Calculated properties

Formula	Space group	Method	Energy of formation [eV per atom]
Sc4N2O3	C2/m	DFT (PBEsol)	-2.73
In5P3Sb2	Imm2	DFT (r2SCAN)	-0.29
La2NiGa	R3m	AM05	-0.40
TiV2Au	F-43m	SevenNet-0 (machine-learned potential)	-0.12